First-principles data

| Formula | System | Theory | Average Bader charge on added F atoms coordinated to 1 Hf [e] | Mean F-Hf bond distance for added F coordinated to 1 Hf [angstrom] |
|---|---|---|---|---|
| HF/hydroxylated m-HfO2(001), θ(HF) = 1.9 nm⁻², bridging OH before adsorption 7.6 nm⁻² | 1.05 nm² surface cell | r2SCAN+rVV10 | -0.77 | 1.993 |